Computed values

With hybrid DFT (HSE06), we obtain for TiNb2Pb in P4_2/mmc an average DOS within approximately ±0.2 eV of the Fermi level of 0.638 states/eV per atom, a spin polarization P close to the Fermi level of -8.26 % and a maximum atom-resolved spin moment of 1.011 Bohr magnetons.
With HLE17, we obtain for In2ZrBr6 in R-3 (remark: doubtful) a hole effective mass (harmonic mean over directions) of 1.249 m_e.
Calculations on vacancy-ordered double perovskite Rb2SeBr6 in Fm-3m with TASK yield an electron effective mass of 0.57 m_e.
Experiment gives In2Te3 (F-43m) a formation enthalpy of -47 kcal/mol (298 K). Calculations on Bi2Te3-type In2Te3 with DFT-LDA (remark: doubtful: it includes the strain energy of another functional's geometry) yield a heat of formation of -0.23 eV atom⁻¹.